DFT results

Crystal & System & Method & Energy relative to the unstrained cell [meV/atom] & Uniaxial stress, positive in tension [GPa] \\
\hline
LN-type zinc metatitanate & -4.5% uniaxial strain along [0001], other dimensions held & rigid-ion Morse (force field) & 24.14 & -17.46 \\